Li6CdF12 (R-3) was studied in r2SCAN, where its cell volume per atom equals 10.6 Å³ per atom. Within r2SCAN, intermetallic Ho4Co3Ga16 (P4/mmm) is found to have a cell volume per atom of 16.9 Å³ per atom. the silver copper fluoride AgCuF5 (Cmcm) was studied in r2SCAN+rVV10, where its cell volume per atom equals 14.5 Å³ per atom. V8Mn2Fe (C2/m) was studied in r2SCAN, where its cell volume per atom equals 12.5 Å³ per atom.